TiZr2N(11-20) surface (space group P63/mmc, #194), film 4.8 angstroms in thickness | HSE06 hybrid DFT | work function φ: 3.08 eV